First-principles data

With r2SCAN, we obtain for a TiMoN$_{2}$(20$\bar{2}$3) slab [P$\bar{6}$m2] a surface formation energy of 1.93 J m-2.